First-principles data

Crystal; Symmetry; Case; Method; Remark; Result
LiScRhSb; F-43m; Ni substituting for Rh, 1 in 8; HSE; doubtful: it includes the strain energy of another functional's geometry; ΔE_sub 2.21 eV
Mn3 N1 Pt1; P-4m2, No. 115; point defect V_Mn^0 (site 2 of 2), simulation box of 40 atoms; GGA-PBEsol; -; "mean density of states in a window of roughly ±0.4 eV centred on EF 0.743 states/eV per atom; spin polarisation in the vicinity of the Fermi level -1.45 %; cell spin magnetic moment 3.403 μ_B; max. atomic spin moment ms 2.649 μ_B"